Calculated properties

Task: estimate the DD-PBE0 result for V2O5 [Fdd2].
Answer: calculated widest DOS gap near the Fermi level EF 5.776 eV and calculated HOMO-LUMO gap 5.776 eV
Experiment gives V2O5 (Pmmn) a band gap of 2.34 eV.

Task: estimate the hybrid DFT (HSE06) result for Al5NAs4 [Cm].
Answer: calculated widest DOS gap near the Fermi level EF 1.313 eV and calculated HOMO-LUMO gap 1.313 eV